DFT results

| formula | symmetry | system | functional | remark | result |
|---|---|---|---|---|---|
| α-cristobalite SiO2(101) with 2.4 OSiMe3 and 2.4 OH per nm² | - | C atom (in a molecule with no bond to the surface; bonded to 3 F and C) of intact adsorbed CF3COOH, coverage 0.61 per nm² | r2SCAN ΔSCF on r2SCAN+rVV10 geometries | not checked against measurements; one of several forms of this termination; at best metastable, as a reacted form is lower | core-level C 1s binding-energy shift (relative to C bonded to 3 F and C in gaseous CF3COOH) -1.23 eV; initial-state part of the C 1s shift (relative to C bonded to 3 F and C in gaseous CF3COOH) -0.34 eV; final-state (screening) part of the C 1s shift (relative to C bonded to 3 F and C in gaseous CF3COOH) -0.89 eV |
| F-terminated Si(100)-(2×1) (one F per dimer atom) | - | C atom (in C7H5CoO2; bonded to H, 2 C and Co; one of 5 alike) of reacted CoCp(CO)2 (inserted into a surface Si-Si bond), coverage 0.85 per nm² | HSE06 ΔSCF on r2SCAN+rVV10 geometries | not checked against measurements; other products may be lower | core-level C 1s binding-energy shift (relative to C bonded to H, 2 C and Co in gaseous CoCp(CO)2) -0.33 eV |
| clean (101)-oriented anatase-type TiO2 surface | - | C atom (in C2H6N; bonded to 3 H and N; one of 2 alike) of the adsorbed product of the step Hf(NMe2)4 → Hf(NMe2)3* + NMe2*, coverage 0.86 per nm² | r2SCAN ΔSCF on r2SCAN+rVV10 geometries | not checked against measurements; the product may have lower forms | core-level C 1s binding-energy shift (relative to C bonded to 3 H and N in gaseous Hf(NMe2)4, a mean over 8 such atoms) -0.41 eV; initial-state part of the C 1s shift (relative to C bonded to 3 H and N in gaseous Hf(NMe2)4, a mean over 8 such atoms) 0.95 eV; final-state (screening) part of the C 1s shift (relative to C bonded to 3 H and N in gaseous Hf(NMe2)4, a mean over 8 such atoms) -1.36 eV |
| a-HfO2 (6.7 OH/nm²) | - | C atom (in C6H16HfN2; bonded to 3 H and C; one of 2 alike) of the adsorbed product of the step O-H* + O-Hf(NEtMe)3* → (O)2Hf(NEtMe)2* + HNEtMe (earlier: Hf(NEtMe)4 binds at O-H and loses NEtMe as HNEtMe), coverage 0.84 per nm² | PBEsol ΔSCF on r2SCAN+rVV10 geometries | not checked against measurements; one small patch, and a learned potential made the glass; the product may have lower forms | core-level C 1s binding-energy shift (relative to C bonded to 3 H and C in gaseous Hf(NEtMe)4) -0.85 eV |
| p(2×2) asymmetric-dimer reconstruction of clean Ge(100) | - | C atom (bonded to 2 F and C, and to Ge of the surface; C-F 1.37 Å, C-C 1.50 Å, C-surface Ge 2.05 Å) of intact adsorbed hexafluorobutadiene, coverage 0.78 per nm² | r2SCAN ΔSCF on r2SCAN+rVV10 geometries | not checked against measurements | core-level C 1s binding-energy shift (relative to C bonded to 2 F and C in gaseous C4F6) -3.01 eV; initial-state part of the C 1s shift (relative to C bonded to 2 F and C in gaseous C4F6) -0.82 eV; final-state (screening) part of the C 1s shift (relative to C bonded to 2 F and C in gaseous C4F6) -2.19 eV |
| clean β-Si3N4(0001) surface | - | C atom (in C12H9Co2O6; bonded to C and 2 Co, and to Si of the surface) of reacted dicobalt hexacarbonyl tert-butylacetylene (split into C12H9Co2O6 (on N and Si) and H (on N)), coverage 0.67 per nm² | HSE06 ΔSCF on r2SCAN+rVV10 geometries | not checked against measurements; the surface is metastable, as it has a lower form; other products may be lower | core-level C 1s binding-energy shift (relative to C bonded to H, C and 2 Co in gaseous CCTBA) -1.26 eV |
| clean β-Ga2O3(010) surface | - | C atom (in C4H10Ga; bonded to 2 H, C and Ga; C-C 1.53 Å, C-Ga 1.98 Å) of reacted GaEt3 (split into C4H10Ga (on O) and C2H5 (on Ga)), coverage 0.73 per nm² | r2SCAN ΔSCF on r2SCAN+rVV10 geometries | not checked against measurements; the surface is metastable, as it has a lower form; other products may be lower | core-level C 1s binding-energy shift (relative to C bonded to 2 H, C and Ga in gaseous GaEt3) 0.70 eV; initial-state part of the C 1s shift (relative to C bonded to 2 H, C and Ga in gaseous GaEt3) 2.00 eV; final-state (screening) part of the C 1s shift (relative to C bonded to 2 H, C and Ga in gaseous GaEt3) -1.30 eV |
| Ir(111)-(2×2)-O (θ = 1/4, fcc sites) | - | C atom (bonded to 3 H and C; one of 3 alike) of intact adsorbed dicobalt hexacarbonyl tert-butylacetylene, coverage 0.98 per nm² | r2SCAN ΔSCF on r2SCAN+rVV10 geometries | not checked against measurements; at best metastable, as a reacted form is lower | core-level C 1s binding-energy shift (relative to C bonded to 3 H and C in gaseous CCTBA, after adding the adsorbate-free surface's work function) -1.10 eV; initial-state part of the C 1s shift (relative to C bonded to 3 H and C in gaseous CCTBA, after adding the adsorbate-free surface's work function) 0.55 eV |
| hydroxylated monoclinic ZrO2(001) surface (7.5 bridging OH/nm²) | - | C atom (in C5H7O2; bonded to O and 2 C; one of 2 alike) of reacted acetylacetone (enol) (split into C5H7O2 (on Zr) and H (on O)), coverage 0.93 per nm² | PBEsol ΔSCF on r2SCAN+rVV10 geometries | not checked against measurements; other products may be lower | core-level C 1s binding-energy shift (relative to C bonded to O and 2 C in gaseous Hacac, C-O 1.25 Å, C-C 1.43 to 1.50 Å) -1.16 eV |
| bixbyite (Ia-3) In2O3 with a hydroxylated (111) face carrying bridging OH at an areal density of 3.4 nm⁻² | - | C atom (in C9H24HfN3; bonded to 3 H and N; C-N 1.46 Å; one of 2 alike) of the adsorbed product of the step O-H* + Hf(NEtMe)4 → O-Hf(NEtMe)3* + HNEtMe, coverage 0.56 per nm² | r2SCAN ΔSCF on r2SCAN+rVV10 geometries | not checked against measurements; the product may have lower forms | core-level C 1s binding-energy shift (relative to C bonded to 3 H and N in gaseous Hf(NEtMe)4, a mean over 4 such atoms) -1.04 eV; initial-state part of the C 1s shift (relative to C bonded to 3 H and N in gaseous Hf(NEtMe)4, a mean over 4 such atoms) -0.23 eV; final-state (screening) part of the C 1s shift (relative to C bonded to 3 H and N in gaseous Hf(NEtMe)4, a mean over 4 such atoms) -0.81 eV |
| surface-hydroxylated (0001) α-Al2O3 (areal density of bridging OH = 15.3 nm⁻²) | - | C atom (in C9H24N3Zr; bonded to 2 H, N and C; one of 3 alike) of the adsorbed product of the step O-H* + Zr(NEtMe)4 → O-Zr(NEtMe)3* + HNEtMe, coverage 0.73 per nm² | r2SCAN ΔSCF on r2SCAN+rVV10 geometries | not checked against measurements; the product may have lower forms | core-level C 1s binding-energy shift (relative to C bonded to 2 H, N and C in gaseous Zr(NEtMe)4) -1.43 eV; initial-state part of the C 1s shift (relative to C bonded to 2 H, N and C in gaseous Zr(NEtMe)4) -0.70 eV; final-state (screening) part of the C 1s shift (relative to C bonded to 2 H, N and C in gaseous Zr(NEtMe)4) -0.73 eV |
| 4H-SiC | P63mc | C on Si's site next to Ga on Si's site, 4H polytype, charge -1, on the Si site with 4 C at 1.89 to 1.90 Å and the Si site with 4 C at 1.88 to 1.89 Å, atom: C with 4 C at 1.63 to 1.69 Å, part of the defect | PBEsol ΔSCF on r2SCAN geometries | such values missed their lab check | core-level C 1s binding-energy shift (relative to the mean over C's sites in the perfect crystal) 2.80 eV |
| amorphous Ta2O5 with 4.7 OH per nm² | - | C atom (in CH3Al; bonded to 3 H and Al) of the adsorbed product of the step O-H* + O-AlMe2* → (O)2AlMe* + CH4 (earlier: AlMe3 monomer binds at O-H and loses Me as CH4), coverage 0.79 per nm² | PBEsol ΔSCF on r2SCAN+rVV10 geometries | not checked against measurements; one small patch, and a learned potential made the glass; the surface is metastable, as it has a lower form; the product may have lower forms | core-level C 1s binding-energy shift (relative to C bonded to 3 H and Al in gaseous AlMe3) -1.27 eV |
| SiO2/4H-SiC(1-100) interface | - | added C atom (bonded to 3 C at 1.41 to 1.55 Å; 0.9 Å into the 4H-SiC from the interface) at interstitial C (charge 0; 0.9 Å into the 4H-SiC from the interface) in a stack | HSE06 ΔSCF | atoms' shifts narrowly missed their lab check; one small model of the interface; includes a wider rearrangement of the stack; atoms move off their sites | core-level C 1s binding-energy shift (relative to the mean line inside the 4H-SiC without the defect) 2.46 eV |
| bare (10-10) facet of hexagonal wurtzite ZnO | - | C atom (in C2H6N; bonded to 3 H and N; one of 2 alike) of the adsorbed product of the step Sn(NMe2)4 → Sn(NMe2)3* + NMe2*, coverage 0.75 per nm² | r2SCAN ΔSCF on r2SCAN+rVV10 geometries | not checked against measurements; the product may have lower forms | core-level C 1s binding-energy shift (relative to C bonded to 3 H and N in gaseous Sn(NMe2)4) -0.86 eV; initial-state part of the C 1s shift (relative to C bonded to 3 H and N in gaseous Sn(NMe2)4) 0.32 eV; final-state (screening) part of the C 1s shift (relative to C bonded to 3 H and N in gaseous Sn(NMe2)4) -1.18 eV |
| bare Cu(100) | - | C atom (bonded to 3 H and Si; one of 3 alike) of intact adsorbed SiMe3(NMe2), coverage 0.99 per nm² | r2SCAN ΔSCF on r2SCAN+rVV10 geometries | not checked against measurements; the hole is probably overscreened in this small cell | core-level C 1s binding-energy shift (relative to C bonded to 3 H and Si in gaseous SiMe3(NMe2), after adding the adsorbate-free surface's work function) -0.65 eV; final-state (screening) part of the C 1s shift (relative to C bonded to 3 H and Si in gaseous SiMe3(NMe2), after adding the adsorbate-free surface's work function) -1.98 eV |